crystal, symmetry, case, method, remark, result
α-quartz SiO2, P3221, "Sn on Si's site next to interstitial O, charge +2, spin 1, about C1 symmetry, nucleus: O with 2 Si at 1.61 to 1.62 Å, 2.82 Å from the atom with the most spin", r2SCAN on HSE06 geometries, -, CQ(¹⁷O) -5.11 MHz; net unpaired spin inside the atomic Voronoi polyhedron 0.016 electrons
monoclinic ZrO2, P21/c, "vacancy of O next to a vacancy of O, charge -1, spin 1/2, on the O site with 4 Zr at a mean 2.21 Å and the O site with 4 Zr at a mean 2.21 Å, about Ci symmetry, nucleus: O with 3 Zr at 2.06 to 2.12 Å, 2.06 Å from the atom with the most spin, mean of 2 alike", PBEsol on HSE06 geometries, "the sign means little, as η is near 1", CQ(¹⁷O) -0.51 MHz
monoclinic HfO2, P2_1/c, "P_Hf, charge 0, spin 1/2, about C1 symmetry, nucleus: O with 3 Hf at 2.06 to 2.16 Å, 2.76 Å from the atom with the most spin", r2SCAN on HSE06 geometries, this charge is never the stable one, CQ(¹⁷O) -0.99 MHz; net unpaired spin inside the atomic Voronoi polyhedron 0.030 electrons
corundum (Al2O3), -, "Si_Al-V_Al pair, charge 0, spin 1, about C1 symmetry, nucleus: O with 4 Al at 1.85 to 2.08 Å, 2.3 Å from the atom with the most spin, mean of 2 alike", r2SCAN on HSE06 geometries, -, CQ(¹⁷O) 3.28 MHz; net unpaired spin inside the atomic Voronoi polyhedron 0.138 electrons
zircon-type HfSiO4, -, "V_O-V_Si pair, charge -1, spin 1/2, about C1 symmetry, nucleus: O with 2 Hf at 1.92 to 1.99 Å, 2.58 Å from the atom with the most spin", r2SCAN on HSE06 geometries, this charge is never the stable one, CQ(¹⁷O) 1.75 MHz; net unpaired spin inside the atomic Voronoi polyhedron 0.030 electrons
GaP, -, "O_P, charge 0, spin 1/2, about C3v symmetry, nucleus: O with 3 Ga at 2.00 Å, part of the defect, 2.9 Å from the atom with the most spin", r2SCAN on HSE06 geometries, -, CQ(¹⁷O) 6.45 MHz; net unpaired spin inside the atomic Voronoi polyhedron 0.099 electrons
InGaZnO4, P2/m, "vacancy of O next to a vacancy of Zn, Ga and Zn ordered in rows, charge +1, spin 1/2, on the O site with 2 Ga and 2 Zn at a mean 1.99 Å, about C1 symmetry, nucleus: O with 3 In at 2.21 to 2.22 Å, with the most spin", r2SCAN on HSE06 geometries, -, CQ(¹⁷O) -9.20 MHz; net unpaired spin inside the atomic Voronoi polyhedron 0.620 electrons
beta-Ga2O3, C2/m, "Co on Ga's site, charge +1, spin 1/2, on the Ga site with 6 O at a mean 2.00 Å, about Cs symmetry, nucleus: O with 1 Co at 1.87 Å and 2 Ga at 1.87 to 1.99 Å, 1.87 Å from the atom with the most spin, mean of 2 alike", DFT-HSE06, "the sign means little, as η is near 1", CQ(¹⁷O) 6.85 MHz; quadrupole asymmetry parameter 0.95
bixbyite In2O3, Ia-3, "Si_In-O_i pair, charge +2, spin 1/2, on the In site with 6 O at a mean 2.19 Å, about C1 symmetry, nucleus: O with 1 Si at 1.77 Å and 2 In at 2.21 to 2.25 Å, 2.36 Å from the atom with the most spin", DFT-HSE06, "the sign means little, as η is near 1", CQ(¹⁷O) -3.26 MHz; quadrupole asymmetry parameter 0.97
rutile TiO2, P4_2/mnm, "Fe_Ti, charge +1, spin 3/2, about C2v symmetry, nucleus: O with 2 Ti at 1.91 Å and 1 Fe at 2.04 Å, 2.04 Å from the atom with the most spin", r2SCAN on HSE06 geometries, this charge is never the stable one; the ground state is unsure, CQ(¹⁷O) -4.00 MHz; net unpaired spin inside the atomic Voronoi polyhedron -0.011 electrons
HfZrO4, Pc, "Al on Zr's site, polar orthorhombic phase, Hf and Zr in alternate (001) planes, charge +1, spin 1, about C1 symmetry, nucleus: O with 1 Al at 1.93 Å, 2 Hf at 2.13 to 2.42 Å and 1 Zr at 2.32 Å, 2.7 Å from the atom with the most spin", DD-PBE0 on HSE06 geometries, "a lower, rearranged state exists; the sign means little, as η is near 1", CQ(¹⁷O) -1.22 MHz
α-quartz GeO2, P3_121, "B_Ge, charge +1, spin 1, about C1 symmetry, nucleus: O with 1 B at 1.44 Å and 1 Ge at 1.81 Å, 2.41 Å from the atom with the most spin", DFT-HSE06, "a lower, rearranged state exists; the sign means little, as η is near 1", CQ(¹⁷O) 5.45 MHz; quadrupole asymmetry parameter 0.98
c-BN, -, "O_N, charge 0, spin 1/2, about Td symmetry, nucleus: O with 4 B at 1.65 Å, part of the defect, 1.65 Å from the atom with the most spin", r2SCAN on HSE06 geometries, this charge is never the stable one; may not be the lowest state of this charge; not fully relaxed; the cell is far too small for this state, CQ(¹⁷O) 0.00 MHz; net unpaired spin inside the atomic Voronoi polyhedron 0.016 electrons
ZnO, -, "Al_Zn-V_Zn pair, charge 0, spin 1/2, about C1 symmetry, nucleus: O with 4 Zn at 1.96 to 1.99 Å, 3.0 Å from the atom with the most spin", r2SCAN on HSE06 geometries, -, CQ(¹⁷O) -0.64 MHz; net unpaired spin inside the atomic Voronoi polyhedron 0.043 electrons